First-principles data

We ran r²SCAN+U on a (010)-oriented orthorhombic BeMo$_{2}$O$_{4}$ surface (space group Pnma, orthorhombic) and found that its E$_{surf}$ is 1.9 J m⁻².

When a (01$\bar{1}$4)-oriented trigonal PtTiS$_{4}$ surface (space group P$\bar{3}$m1, trigonal) is calculated with r²SCAN+rVV10, the E$_{surf}$ is 0.7 J m⁻².